Simulation summary

Crystal, Symmetry, System, Method, Remark, Result
AlY3, Pm-3m, (100) surface, RPBE, -, adsorption energy of H by RPBE -1.03 eV; adsorption energy of N by RPBE -2.93 eV; adsorption energy of H less that of N by RPBE 1.898 eV
Ta4MoC4, P3m1, (10-13) surface, RPBE, -, adsorption energy of H by RPBE -0.84 eV
Bi2CaSe4, R-3m, (0001) surface, RPBE, -, adsorption energy of H by RPBE 1.38 eV
ZnLi2Ge3, P3m1, (0001) surface, RPBE, -, adsorption energy of H by RPBE -0.09 eV; adsorption energy of N by RPBE 0.66 eV; adsorption energy of H less that of N by RPBE -0.751 eV
Ca3IrO6, R-3, (01-12) surface, RPBE, -, adsorption energy of H by RPBE -1.18 eV
EuCu2Al3, P6/mmm, (10-10) surface, RPBE, -, adsorption energy of H by RPBE -0.41 eV; adsorption energy of NH2 by RPBE -0.78 eV; adsorption energy of H less that of NH2 by RPBE 0.37 eV
Co2FeGe, P4/mmm, "(111) surface, slab: large", RPBE, -, adsorption energy of H by RPBE -0.474 eV
Pd6Fe7, Pbam, (110) surface, RPBE, -, adsorption energy of H by RPBE -0.41 eV; adsorption energy of S by RPBE -1.654 eV; adsorption energy of H less that of S by RPBE 1.25 eV
Cu2Li5Si2, P-3m1, (0001) surface, RPBE, -, adsorption energy of H by RPBE 0.39 eV; adsorption energy of OH by RPBE -0.54 eV; adsorption energy of H less that of OH by RPBE 0.94 eV
Zn4Ir2Ac, P42/mnm, -, RPBE, -, adsorption energy of H by RPBE -0.43 eV
Sc3Co2Ga9, Immm, (001) surface, RPBE, -, adsorption energy of H by RPBE -0.04 eV; adsorption energy of OH by RPBE -1.01 eV; adsorption energy of H less that of OH by RPBE 0.97 eV
InRu2Gd2, Immm, "(112) surface, slab: large", RPBE, -, adsorption energy of H by RPBE -0.673 eV
Co4Mn3Si, I4/mmm, (100) surface, RPBE, -, adsorption energy of H by RPBE -0.68 eV; adsorption energy of S by RPBE -2.428 eV; adsorption energy of H less that of S by RPBE 1.75 eV
AlRu2Ge, Fm-3m, (110) surface, RPBE, -, adsorption energy of H by RPBE -0.41 eV; adsorption energy of S by RPBE -1.48 eV; adsorption energy of H less that of S by RPBE 1.07 eV
Ti8Si, I4/mmm, (110) surface, RPBE, -, adsorption energy of H by RPBE -0.847 eV
Mn2B3, Cmcm, (131) surface, RPBE, -, adsorption energy of H by RPBE -0.43 eV; adsorption energy of OH by RPBE -0.55 eV; adsorption energy of H less that of OH by RPBE 0.12 eV
Ga2Co5Mn, R-3m, "(11-20) surface, slab: large", RPBE, -, adsorption energy of H by RPBE -0.60 eV; adsorption energy of S by RPBE -2.14 eV; adsorption energy of H less that of S by RPBE 1.55 eV
WTi3C4, R-3m, (01-18) surface, RPBE, -, adsorption energy of H by RPBE -0.17 eV; adsorption energy of N by RPBE 0.29 eV; adsorption energy of H less that of N by RPBE -0.46 eV
Sc20O19, I4/m, -, RPBE, -, adsorption energy of H by RPBE -0.54 eV
In4GeSb2Te, I-42m, -, RPBE, +0.24 eV on another face, adsorption energy of H by RPBE 0.47 eV
monoclinic titanium(II) oxide, -, (010) surface, RPBE, -, adsorption energy of H by RPBE -0.582 eV
Hf4BN3, Pm-3m, (100) surface, RPBE, -, adsorption energy of H by RPBE -0.22 eV; adsorption energy of S by RPBE -1.71 eV; adsorption energy of H less that of S by RPBE 1.49 eV
rock salt hafnium(IV) carbide, -, "(100) surface, slab: large", RPBE, -, adsorption energy of H by RPBE -0.39 eV
V5Se4S4, C2/m, "(110) surface, slab: large", RPBE, -, adsorption energy of H by RPBE 0.28 eV